Simulation summary

Task: estimate the r2SCAN+rVV10 result for single Al atom on freestanding pristine monolayer 1H-WSe2 (remark: not checked against measurements).
Answer: out-of-plane migration barrier through the layer from the landing site 2.29 eV

Task: estimate the r2SCAN-D4//ωB97X-D3(BJ) result for the gas-phase dissociative electron attachment e⁻ + Zr(OMe) → Zr⁻ + OCH3 (remark: not checked against measurements; an atom's spin-orbit lowering may be too small).
Answer: 0 K thermochemical threshold energy 4.02 eV

Q: What does r²SCAN give for an O atom (bonded to 1 In, 1 Ga and 2 Zn; 3.64 Å from the defect) at interstitial H (charge -1; as a hydroxyl; nearest metals Zn at 2.6 Å, In at 2.8 Å, Ga at 2.9 Å, Ga at 2.9 Å and In at 3.1 Å) in InGaZnO4 (amorphous, low density, 5.53 g/cm³) (remark: such values missed their lab check; a learned potential made the glass; it may ionize in a larger cell; metals trap two of the electrons, and in HSE06 such forms are almost never as stable as charge +1)?
A: The oxygen-17 quadrupolar coupling C_Q is -3.31 MHz and the electric field gradient asymmetry parameter is 0.66.

Task: estimate the r²SCAN result for an In atom (neighbours O at 2.10, 2.11, 2.21, 2.25 and 2.35 Å; nearest metal Zn at 3.09 Å; 2.03 Å from the defect) at an O vacancy holding one H (charge 0; as H on metal; the missing O was bonded to 3 In; nearest metals In at 2.0 Å, In at 2.0 Å, In at 2.7 Å, In at 3.4 Å and In at 3.5 Å) in amorphous In-Zn oxide (In:Zn = 2:1) (remark: not checked against measurements; a learned potential made the glass; it may ionize in a larger cell; this method's Ga and In couplings were 30 to 70% too small in two measured radicals; the isotropic part lacks core polarization; this form is never the stable one in HSE06).
Answer: isotropic ¹¹⁵In HFCC 708 MHz, principal hyperfine parameter A_ii of ¹¹⁵In (smallest in magnitude) 678 MHz, intermediate-magnitude principal value of the ¹¹⁵In hyperfine tensor 682 MHz and largest-magnitude principal value of the ¹¹⁵In hyperfine tensor 762 MHz